V_O in TiN(001)/a-HfO2/TiN(001) with 5.2×10¹⁴ cm⁻² extra O, mixed Hf/Ti site (1 Hf, 1 Ti), 2.1 Å from the electrode's outermost plane at interface 1, 8.6×10¹³ cm⁻² | r2SCAN meta-GGA (remark: one site in one model; not checked against measurements) | formation energy at the electrode's Fermi level (against O2 molecules): 3.62 eV | scavenging energy to move this site's O into the electrode (negative if favourable) (on an inner site of the electrode's N, which is pushed towards the interface or into it): 4.10 eV | energy to move this site's O to the nearer interface (negative if favourable): 1.78 eV
O interstitial in a TiN(001)/monoclinic ZrO2(010)/TiN(001) stack, 2.0 Å from the outermost atomic plane of the electrode at interface 1, 9.2×10¹³ cm⁻² | DFT (PBEsol) (remark: one site in one model; the defect moves or rebonds away from this site; not checked against measurements) | formation energy at the electrode's Fermi level (against O2 molecules): -5.05 eV